crystal & space group & system & functional & remark & result \\
\hline
Bi2MgSe4 & R-3m & - & r2SCAN+rVV10 & - & computed single-layer band gap 1.48 eV; computed smallest direct gap of the isolated layer 1.76 eV; computed E$_g$ (monolayer, with SOC) 0.86 eV \\
CsCl-type MgRh & Pm-3m & (111) surface, ending in half a plane of Rh over Mg & r2SCAN & - & change in distance of the outermost Rh atoms from the slab midplane on relaxation -0.44 Å \\
polar orthorhombic HfO$_2$ & No. 29 & (100) surface, outermost layer O, subsurface O and Hf & r2SCAN & - & change in distance of the outermost O atoms from the slab midplane on relaxation -0.16 Å \\
Sc$_5$Bi$_4$Te & No. 87 & (100) surface, outermost layer ScTe, subsurface ScBi and, on the other side, outermost layer ScBi, subsurface ScBi, ScBi and ScBi & r2SCAN+rVV10 & - & averaged surface energy E$_{surf}$ 0.84 J m⁻²; mean tensile surface stress averaged over in-plane directions 0.9 N/m \\
α-Al2O3 & R-3c & Ca on Al's site next to a vacancy of Al & r2SCAN & Ca_Al–v_Al(+2) can rearrange into a lower defect; the host may rearrange around Ca_Al–v_Al(+2); Ca_Al–v_Al(+1) can rearrange into a lower defect; a lower state of Ca_Al–v_Al(+1) may be missing; Ca_Al–v_Al can rearrange into a lower defect & (1+/2+) charge transition level above the VBM -0.56 eV \\
Cr$_8$P$_5$ & No. 38 & (031) surface, outermost layer Cr, subsurface Cr and P & r2SCAN & - & work function 4.24 eV \\
Mn$_2$Pd$_7$Au$_3$ & No. 69 & neutral Vac$_{\mathrm{Pd}}$, 8f position, fractional coordinates 0.25, 0.25, 0.25, palladium-rich environment & r2SCAN & - & E$_{form}$ 1.21 eV \\
CdI2-type HfSe$_2$ & - & Al$_{\mathrm{Hf}}$ & r2SCAN+rVV10 with HSE06 band edges & - & (1-/0) charge transition level above the VBM 0.01 eV; (1-/0) charge transition level below the CBM 1.14 eV \\
TlAgTe & No. 62 & I$_{\mathrm{Te}}$ & r2SCAN+rVV10 with HSE06 band edges & - & (0/1+) charge transition level above the VBM 1.08 eV; (0/1+) charge transition level below the CBM 0.00 eV \\
Sr2Zr7O16 & R-3 & (01-12) surface, ending in half a plane of ZrO2 over O & r2SCAN & - & specific surface energy 1.52 J m⁻² \\
Sc$_3$In$_3$ZrSe$_8$ & No. 166 & Mg$_{\mathrm{Sc}}$, optimal growth conditions for forming the defect & r2SCAN+rVV10 with HSE06 band edges & - & defect formation energy of the 0 charge state for E$_F$ at the valence band edge 0.23 eV; defect formation energy of the -1 charge state for E$_F$ at the valence band edge 0.23 eV \\
La$_5$Pt$_2$ & No. 15 & (100) surface, outermost layer La, subsurface Pt & r2SCAN & - & half the trace of the surface stress tensor (tensile positive) 0.4 N/m \\
cubic GaSb & - & (Vac$_{\mathrm{Ga}}$ + Vac$_{\mathrm{Sb}}$) complex & HSE06 & v_Sb can rearrange into a lower defect & pair binding energy (p-type limit, E$_F$ = E$_v$, positive if bound) 1.82 eV; pair binding energy (E$_F$ = E$_v$ + E$_g$/2, positive if bound) 1.72 eV; pair binding energy (neutral pair from neutral constituents, positive if bound) 2.33 eV \\
BaRh$_2$P$_2$ & No. 139 & (001) surface, outermost layer half a plane of Ba, subsurface P & r2SCAN & - & work function 1.61 eV \\
GaN & - & Zr migration by the vacancy mechanism, wurtzite, on Ga's site, paired with a vacancy of Ga, charge -2 & RPA+ on HSE06's orbitals & this method missed its lab check & migration energy E$_m$ for 3D transport 2.72 eV \\
SrCo$_4$O$_8$ & No. 12 & (100) surface, outermost layer 2 O, subsurface SrCo$_2$, from the bulk band edges & r2SCAN+U & - & VBM depth below vacuum 5.80 eV \\